DFT results

## TiCu<sub>5</sub>Au<sub>4</sub> intermetallic (#12)
SG4 results
remark: doubtful: it includes the strain energy of another functional's geometry
energy of mixing from TiAu9 and TiCu9 in the C2/m structure: -58.58 meV/atom